Task: estimate the hybrid DFT (HSE06) result for a nearest-neighbor Ca_Ga–Si_Ga pair in wurtzite GaN (charge +1, spin 1/2, about C1 symmetry, nucleus: Ca with 4 N at 2.20 to 2.26 Å, part of the defect, 2.26 Å from the atom with the most spin) (remark: the isotropic part lacks core polarization).
Answer: isotropic ⁴³Ca hyperfine coupling a -16.1 MHz and axial ⁴³Ca hyperfine coupling b (A∥ = a + 2b) -6.83 MHz

Q: What does r2SCAN on HSE06 geometries give for a nearest-neighbor Ca_Y–N_O pair in C-type Y2O3 (charge -1, spin 1/2, on the Y site with 6 O at a mean 2.28 Å, about C1 symmetry, nucleus: Ca with 5 O at 2.29 to 2.41 Å and 1 N at 2.51 Å, part of the defect, 2.51 Å from the atom with the most spin) (remark: the isotropic part lacks core polarization)?
A: The isotropic ⁴³Ca hyperfine coupling a is -11.0 MHz and the axial ⁴³Ca hyperfine coupling b (A∥ = a + 2b) is -3.41 MHz.

Q: What does r2SCAN on HSE06 geometries give for a nearest-neighbor Ca_Hf–S_O pair in monoclinic HfO2 (charge -1, spin 1/2, on the O site with 3 Hf at a mean 2.08 Å, about C1 symmetry, nucleus: Ca with 6 O at 2.19 to 2.40 Å and 1 S at 2.90 Å, part of the defect, 2.9 Å from the atom with the most spin) (remark: this charge is never the stable one; the isotropic part lacks core polarization)?
A: The isotropic ⁴³Ca hyperfine coupling a is -2.11 MHz and the axial ⁴³Ca hyperfine coupling b (A∥ = a + 2b) is -0.98 MHz.

Task: estimate the r2SCAN on HSE06 geometries result for a nearest-neighbor Ca_Ga–V_O pair in monoclinic Ga2O3 (charge +3, spin 1, on the Ga site with 4 O at a mean 1.84 Å and the O site with 3 Ga at a mean 1.91 Å, about C1 symmetry, nucleus: Ca with 5 O at 2.09 to 2.50 Å, part of the defect, 2.37 Å from the atom with the most spin) (remark: the isotropic part lacks core polarization).
Answer: isotropic ⁴³Ca hyperfine coupling a 3.04 MHz and axial ⁴³Ca hyperfine coupling b (A∥ = a + 2b) 0.07 MHz